At the PBEsol+D3(BJ) level, Ga2SeS [P-6m2, No. 187] shows a C44 of 18.05 GPa and an isotropic Poisson ratio (VRH) of 0.233.